Crystal & Symmetry & Functional & Remark & Result \\
\hline
BaLa4S5 & C2/m & r2SCAN+rVV10 & metallic, and in good metals electrons carry most of the heat & bulk modulus divided by modulus of rigidity 1.91; longitudinal acoustic velocity 4.94 km/s; speed of sound (transverse waves) 2.74 km/s; mean sound velocity v_m 3.06 km/s; characteristic Debye temperature Θ 306 K; amorphous limit of the lattice thermal conductivity 0.65 W m-1 K-1 \\
triclinic ZnCdTl2Br6 & P1, #1 & r2SCAN+rVV10 & - & mean energy of the filled zinc 3d states measured from the valence band edge -5.95 eV; electron occupation of the 4p subshell per bromine atom 5.5; mean energy of the filled bromine 4p states measured from the valence band edge -1.66 eV \\
rhombohedral AuAg3S2 & R32, #155 & r2SCAN + spin-orbit coupling & - & spin splitting of the valence band 26 meV; spin splitting of the conduction band 9 meV \\
orthorhombic CuYCaS3 & Cmcm, #63 & r²SCAN & - & theoretical VBM–CBM gap 1.5 eV \\
orthorhombic NiPS & Pca2_1, #29 & HSE06 & - & magnitude of the largest Ni magnetic moment within atomic spheres 0.97 μ_B \\
cubic PaFr2I6 & Fm-3m, #225 & r2SCAN+rVV10 & - & electric field gradient (EFG) V_zz at francium nuclei 0.00 ×10²¹ V/m²; electric field gradient (EFG) V_zz at protactinium nuclei 0.00 ×10²¹ V/m²; electric field gradient (EFG) V_zz at iodine nuclei 6.73 ×10²¹ V/m²; asymmetry parameter of the electric field gradient at I 0.00; magnitude of e²qQ/h at the I site 112 MHz; position of the highest-frequency peak in the iodine NQR spectrum 33.6 MHz \\
orthorhombic Sn6InMg5 & Immm, #71 & r²SCAN & - & elastic stiffness constant C44 14.9 GPa; elastic stiffness constant C55 11.2 GPa; elastic stiffness constant C66 7.3 GPa \\
Pb2TmPaS6 & R3 & HSE06 & 4f levels left out & theoretical VBM–CBM gap 2.6 eV \\
orthorhombic NiCuF4 & Cmmm, #65 & r2SCAN+U & - & electron occupation of the 3d subshell per copper atom 9.1; mean energy of the filled copper 3d states measured from the valence band edge -3.30 eV; electron occupation of the 3d subshell per nickel atom 8.1; mean energy of the filled nickel 3d states measured from the valence band edge -2.35 eV; electron occupation of the 2p subshell per fluorine atom 5.7; mean energy of the filled fluorine 2p states measured from the valence band edge -3.77 eV \\
rhombohedral AlFe & R-3m, #166 & r²SCAN & - & d_NN(Fe–Al) 2.47 Å; minimum Fe–Fe interatomic distance 2.48 Å \\
Ba2UCu2As4 & C2/m & r2SCAN+rVV10 & - & formation energy -0.9 eV atom⁻¹ \\
LaAg2Zn3 & P6/mmm & r²SCAN & - & plasma energy 5.11 eV; Fermi velocity v_F (rms) 6.44 ×10⁵ m/s; figure of merit ρ_0λ 12.9 ×10⁻¹⁶ Ω m²; min. plasma freq. 5.01 eV; maximum plasma energy ħω_p 5.31 eV; resistivity × MFP along the best axis 12.8 ×10⁻¹⁶ Ω m² \\